r²SCAN predicts that a Zn atom (bonded to 3 O; to 4 O without the defect; 1.67 Å from the defect) at an O vacancy (charge 0; the missing O was bonded to 1 Ga and 2 Zn; nearest metals Ga at 1.5 Å, Zn at 1.7 Å, Zn at 1.9 Å, Ga at 2.7 Å and Ga at 2.7 Å) in amorphous InGaZnO4 quenched at 270 K/ps (remark: such values missed their lab check; a learned potential made the glass; includes a lasting rearrangement of the glass) has a ⁶⁷Zn quadrupole coupling C_Q (eQV_zz/h) of 15.1 MHz and an electric-field-gradient (EFG) asymmetry η of 0.67.